Computed values

PBEsol run on monoclinic ZnMoO4, W_Zn center, 1 in every 4 substituted finished: energy of substitution = 0.00 eV